formula & symmetry & case & theory & remark & highest zone-center phonon frequency [cm⁻¹] \\
\hline
rhombohedral Hf$_3$NbN$_3$ & R3m & - & DFT (PBEsol) & without LO-TO splitting & 587 \\
rhombohedral SrAsH & R3m & - & PET-OMat-S (machine-learned potential) & without LO-TO splitting & 1905 \\
MgTlBiCl6 & P312 & +2.4% biaxial strain in the (11-20) plane & DFT (r2SCAN) & without LO-TO splitting & 270 \\
monoclinic Mo$_3$Cu & P2/m & - & WC & without LO-TO splitting & 243 \\
tetragonal Y$_3$ZnCu$_2$ & P4/mmm & - & hybrid DFT (HSE06) & without LO-TO splitting & 160 \\
SrPtZn & P63/mmc & - & DFT (PBEsol) & without LO-TO splitting & 201 \\
monoclinic NaO$_2$Cl & C2/c & [001] axis strained uniaxially by -0.5% & DFT (r2SCAN) & without LO-TO splitting & 842 \\
MgAl2SeSTe2 & No. 1 & - & DFT (PBEsol) & without LO-TO splitting & 400 \\
SrMgBeN2 & I4mm & - & DFT (r2SCAN) & without LO-TO splitting & 1259 \\
Cd4SeTe3 & I-42m & - & DFT (r2SCAN) & without LO-TO splitting & 169 \\
rhombohedral In$_6$AlN$_6$Sb & R3m & - & DFT (PBEsol) & without LO-TO splitting & 734 \\
rhombohedral Si$_5$C$_3$ & R3m & uniaxial strain ∥ [0001]: +2%, transverse dimensions constant & DFT (r2SCAN) & without LO-TO splitting & 784 \\
Ta3Cu2 & I4/mmm & - & PET-OMat-S (machine-learned potential) & without LO-TO splitting & 191 \\
rhombohedral Ti$_3$S$_3$Se$_2$Te & R3 & pressurized to 1.5 GPa & r²SCAN+D3(BJ) & without LO-TO splitting & 369 \\
orthorhombic SnAlF$_5$ & Immm & - & hybrid DFT (HSE06) & without LO-TO splitting & 604 \\
Au3Cu5 & Cmmm & at 12 GPa & EAM (force field) & without LO-TO splitting & 250 \\
trigonal ordered Sn$_{0.125}$Ge$_{0.25}$Si$_{0.625}$ & P3m1 & - & GFN1-xTB (tight binding) & without LO-TO splitting & 423 \\
WTa2Al & P42/mmc & - & DFT (PBEsol) & without LO-TO splitting & 325 \\
B2 MnRh & - & (110) in-plane biaxial strain of +2.4%, no out-of-plane cell relaxation & CHGNet 0.3.0 (machine-learned potential) & without LO-TO splitting & 110 \\
cubic germanium tetrafluoride & I-43m & - & r²SCAN+D3(BJ) & without LO-TO splitting & 753 \\
V6PdSb & Pm-3 & - & MACE-MPA-0 (machine-learned potential) & without LO-TO splitting & 168 \\
solid hydrogen peroxide (HO) & P41212 & +1.6% biaxial strain in the (110) plane & HSE06+D3 & without LO-TO splitting & 3439 \\
tetragonal K$_2$AlH$_5$ & P4/mmm & - & DFT (LDA) & without LO-TO splitting & 1623 \\
MgCu2SiS4 & I-42m & +1.5% biaxial strain in the (001) plane & r²SCAN+D3(BJ) & without LO-TO splitting & 503 \\
Li2BaCaAs2 & P-3m1 & - & PBE0 & without LO-TO splitting & 391 \\
Al4PAs2Sb & I-4 & - & DFT (r2SCAN) & without LO-TO splitting & 393 \\
tetragonal BeMgGe$_2$As$_4$ & I-42m & - & DFT (r2SCAN) & without LO-TO splitting & 506 \\
tetragonal ScAu$_4$ & I4/m & [110] axis strained uniaxially by +2.4% & DFT (PBEsol) & without LO-TO splitting & 224 \\
orthorhombic gallium phosphate & Cmcm & using the GaVO$_4$ cell parameters & DFT (PBEsol) & without LO-TO splitting & 1048 \\
trigonal InAl$_3$P$_3$As & P3m1 & - & MACE-MPA-0 (machine-learned potential) & without LO-TO splitting & 432 \\
Cr3Si & Pm-3n & - & MACE-MPA-0 (machine-learned potential) & without LO-TO splitting & 351 \\
Pb2ZnSnTe4 & R-3m & - & DFT (PBEsol) & without LO-TO splitting & 133 \\